Within r2SCAN+rVV10, Ni (001) in contact with ThH2-structured Pt<sub>2</sub>Si (101) (remark: this method failed its lab check) is found to have a work of separation of 3.39 J m⁻², a work of adhesion (capped at twice the metal surface energy) of 3.39 J m⁻² and a θ<sub>c</sub> of 81 deg. a Tb contact to CdZnTe<sub>2</sub> (110) was studied in r2SCAN with HSE06 band edges (remark: this method failed a lab check: a barrier's change between two contacts on one III–V crystal; this method failed a lab check: a barrier's change between two nitrides or other such compounds on Si or Ge; 4f levels left out), where its electron Schottky barrier equals 0.13 eV and its hole Schottky barrier equals 1.35 eV.